Simulation summary

Compound, Symmetry, Theory, Result, experimental value
SbCl5, "P6_3/mmc, #194", "r2SCAN, on the structure from r2SCAN+D4", ion-clamped dielectric constant from the r2SCAN meta-GGA 2.86, -
SrLiN3, "C2/m, #12", PBE, formation energy per atom -0.4 eV atom⁻¹, -
Cs2Te3, "Cmc2_1, #36", r2SCAN+rVV10, volume 45 Å³/atom, -
zircon-type VLaO4, -, r2SCAN+D3, magnetic moment per atom 0.0 μ_B/atom, -
MgH2F10B2, "P2_1/c, #14", r2SCAN+rVV10, volume 11 Å³/atom, -
Ca2BaP2, "P-3m1, #164", r2SCAN, density 3.00 g/cm³; formation energy ΔE_cp relative to the most competing phases -39 meV/atom; cohesive energy 3.95 eV atom⁻¹, -
ReCr2Li4O7, "P1, #1", r2SCAN+rVV10, volume 9 Å³/atom, -
NaHSi3O7, "Cc, #9", "a learned potential, on a structure that the potential relaxed and DFT didn't", "mean atomic volume of the structure optimised with a machine-learned potential and not with DFT 13.17 Å³/atom; MLIP formation energy (MLIP-relaxed structure, no DFT relaxation) -2.781 eV atom⁻¹; machine-learned force field energy above the hull of competing phases (MLFF-optimised geometry, not optimised by DFT) 31 meV/atom", -
LaB4, "P4/mbm, #127", PBE, formation energy per atom -0.6 eV atom⁻¹, -
AcSiO2N, Cmc21, HSE06, formation energy per atom -2.6 eV atom⁻¹, -
KNbCl6, Cc, r2SCAN+rVV10, magnetic moment per atom 0.0 μ_B/atom, -
AlNaK2P2, "Ibam, #72", G0W0 from r2SCAN, offset of the lowest direct bandgap above the fundamental bandgap in one-shot GW before excitonic corrections 0.30 eV, -
orthorhombic KClO4, -, r2SCAN, calculated E_g 6.8 eV, band gap = 6.0 eV (approximate value)
Rb2AgFeCl6, R-3m, r2SCAN+rVV10, density 3.48 g/cm³; formation energy ΔE_cp relative to the most competing phases 16 meV/atom; cohesive energy 3.33 eV atom⁻¹, -
Cu2Na2PH, "Pmmn, #59", HSE06, formation energy per atom -0.2 eV atom⁻¹, -
InAuCs2Cl6, "I4/mmm, #139", r2SCAN+rVV10, density 4.41 g/cm³; formation energy ΔE_cp relative to the most competing phases 79 meV/atom; cohesive energy 3.20 eV atom⁻¹, -
LiCsSiF6, "P3m1, #156", r2SCAN0, magnetic moment per atom 0.0 μ_B/atom, -
HSBr, P21, HSE06, calculated E_g 2.7 eV, -
BaSiO3, "Pna2_1, #33", r2SCAN, formation energy per atom -3.2 eV atom⁻¹, BaSiO3 (P212121): formation enthalpy = -1623.6 kJ/mol (298 K)
NiMgRb2Br6, "P-3m1, #164", r2SCAN+rVV10, magnetic moment per atom 0.0 μ_B/atom, -
Pb2SiO4, P21, PBE, calculated minimum direct band gap 3.37 eV, -
UTa4C2N3, P63mc, r2SCAN, formation energy per atom -1.1 eV atom⁻¹, -
IrSbP, "P2_1/c, #14", r2SCAN, magnetic moment per atom 0.0 μ_B/atom, -
ZnY2K2O5, "P3m1, #156", HSE06, formation energy per atom -2.6 eV atom⁻¹, -
RuCrMg2O6, "P-31c, #163", r2SCAN+rVV10, maximum magnetic moment on an individual atom 2.15 Bohr magnetons; magnetisation μ_0M 0.00 T; energy gain of the FM state over the most stable alternative spin configuration -139 meV per magnetic atom, -
Sn2Fr4S5, "Cmc2_1, #36", HSE06, calculated minimum direct band gap 3.06 eV, -
ZrRb3F7, "P4/mbm, #127", r2SCAN, volume 19 Å³/atom, -
GeS2, "P4_2/nmc, #137", r2SCAN+D4, "exfoliation energy per unit area 15.7 meV/Å²; monolayer ionization potential 5.92 eV; net magnetic moment per unit area of a freestanding monolayer 0 μB per nm²; calculated ΔE (lowest direct gap − fundamental gap, free-standing 1L) 0.21 eV; calculated band gap increase from bulk to freestanding monolayer 0.37 eV", -
AuRbCl3, "I4/mmm, #139", r2SCAN+rVV10, magnetic moment per atom 0.0 μ_B/atom, -
MoW2TiC4, "P6_3/mmc, #194", r2SCAN, volume 10 Å³/atom, -
Rb2FeBr4, P-1, r2SCAN+U, formation energy per atom -1.5 eV atom⁻¹, -
PoTeSe, R3m, r2SCAN+rVV10, "calculated ΔE (lowest direct gap − fundamental gap, free-standing 1L) 0.18 eV; monolayer ionization potential 6.01 eV; vacuum level difference across the freestanding monolayer 0.56 eV; calculated band gap increase from bulk to freestanding monolayer 0.45 eV; net magnetic moment per unit area of a freestanding monolayer 0 μB per nm²", -